ordered Bi2Se2.5S0.5 (Pm, no. 6) was studied in r2SCAN+D4, where its energy of mixing ΔE_mix (reference states: Bi2Se3 and Bi2S3, both in space group R-3m) equals 5.459 meV per atom.